{"formula": "MgZr3N", "sg": "Pm-3m", "xc": "revTPSS", "volume per atom [Å3/atom]": 18.3}